{"compound": "Sr₂MnSbO₆", "space_group": "I4/m, tetragonal", "method": "Boltzmann equation in r²SCAN+U", "κC/(κP + κC) at room temperature (r2SCAN+U phonon BTE) [%]": 8.83, "average phonon linewidth-to-frequency ratio at room temperature from the Boltzmann transport equation with r2SCAN+U [%]": 2.95}
{"compound": "Fe2WO6", "space_group": "Pbcn", "method": "Boltzmann equation in r²SCAN+U", "κC/(κP + κC) at room temperature (r2SCAN+U phonon BTE) [%]": 13.48, "mean relative phonon linewidth at room temperature (r2SCAN+U) [%]": 2.6}
{"compound": "Cu5O2(AsO4)2", "space_group": "P-1", "method": "Boltzmann equation in r²SCAN+U", "κC/(κP + κC) at room temperature (r2SCAN+U phonon BTE) [%]": 17.64, "average phonon linewidth-to-frequency ratio at room temperature from the Boltzmann transport equation with r2SCAN+U [%]": 4.02}
{"compound": "SrCaCu(PO4)2", "space_group": "P-1", "method": "Boltzmann equation in r²SCAN+U", "κC/(κP + κC) at room temperature (r2SCAN+U phonon BTE) [%]": 14.00, "average phonon linewidth-to-frequency ratio at room temperature from the Boltzmann transport equation with r2SCAN+U [%]": 2.10}
{"compound": "copper titanate (CuTiO₃)", "space_group": "P1̄, triclinic", "method": "Boltzmann equation in r²SCAN+U", "κC/(κP + κC) at room temperature (r2SCAN+U phonon BTE) [%]": 7.00, "mean relative phonon linewidth at room temperature (r2SCAN+U) [%]": 2.5}
{"compound": "Ni3(AsO4)2", "space_group": "Cmce", "method": "Boltzmann equation in r²SCAN+U", "κC/(κP + κC) at room temperature (r2SCAN+U phonon BTE) [%]": 2.95, "average phonon linewidth-to-frequency ratio at room temperature from the Boltzmann transport equation with r2SCAN+U [%]": 1.26}
{"compound": "manganese tellurite (MnTeO₃)", "space_group": "Pnma, orthorhombic", "method": "Boltzmann equation in r²SCAN+U", "κC/(κP + κC) at room temperature (r2SCAN+U phonon BTE) [%]": 18.94, "mean relative phonon linewidth at room temperature (r2SCAN+U) [%]": 4.3}
{"compound": "SnVO(PO₄)", "space_group": "P1̄, triclinic", "method": "Boltzmann equation in r²SCAN+U", "κC/(κP + κC) at room temperature (r2SCAN+U phonon BTE) [%]": 14.63, "mean relative phonon linewidth at room temperature (r2SCAN+U) [%]": 2.8}